| Crystal | Symmetry | Functional | Result |
|---|---|---|---|
| SnLa4TeSe2 | No. 74 | r2SCAN+rVV10 | stiffness coefficient c11 106 GPa; stiffness coefficient c12 66.2 GPa; stiffness coefficient c13 15.3 GPa; stiffness coefficient c22 108 GPa; stiffness coefficient c23 17.7 GPa; stiffness coefficient c33 157 GPa |
| radium lutetium copper selenide RaLuCuSe3 | No. 63 | r2SCAN+rVV10 | nearest-neighbour Cu–Se distance 2.45 Å; nearest-neighbour Lu–Se distance 2.76 Å; nearest-neighbour Ra–Se distance 3.32 Å |
| vanadium selenide V2Se3 | No. 11 | r2SCAN | logarithmic volume derivative of the magnetic moment 0.47; bulk modulus (K) 62.0 GPa |
| ordered Na0.75Li0.25H | No. 65 | r2SCAN | nearest-neighbour Li–H distance 2.22 Å; nearest-neighbour Na–H distance 2.31 Å |